First-principles data

## polar orthorhombic (Pca21) HfO2 with Mg on 3.12% of the cation sites and compensating vacancies on 1.56% of the O sites, one Hf31MgO63 quasi-random supercell as a single-domain (001) film, equibiaxial strain of -2%, Voigt axes set with 1 on the long axis and 3 on the polarization vector counted from the fluorite structure
r2SCAN+rVV10 results
remark: not checked against measurements
elastic tensor component C44: 95 GPa
elastic tensor component C55: 102 GPa
elastic tensor component C66: 146 GPa

## polar orthorhombic (Pca21) ZrO2 with La on 6.25% of the cation sites and compensating vacancies on 1.56% of the O sites, with the dopants filling adjacent cation planes in turn, normal to the polar phase's b axis, σ = 0, Zr30La2O63 simulation cell, monodomain, direction 1 = longest axis, direction 3 = +P defined from the fluorite structure
r2SCAN+rVV10 results
remark: not checked against measurements
elastic tensor component C44: 83 GPa
elastic tensor component C55: 76 GPa
elastic tensor component C66: 108 GPa